DFT results

Within DFT (LDA), ZrNi2Si2 (I4/mmm) is found to have a ΔE_f of -0.9 eV/atom.
Sr2SiGeH12 (No. 166) (ε_biax = +1.2% in the (0001) plane) was studied in MACE-MPA-0+D3(BJ) (machine-learned potential), where its strain energy E_s equals 0.712 meV/atom and its mean in-plane stress σ_∥ (positive = tensile) equals 0.910 GPa.